InAl3N4 [Pm, #6] by HSE -> computed VBM–CBM gap 3.38 eV